First-principles data

crystal & space group & functional & direct absorption at 589 nm [per μm] \\
\hline
CaLaV₂O₆ & #6 & r2SCAN+U shifted to the HSE06 gap & 44 \\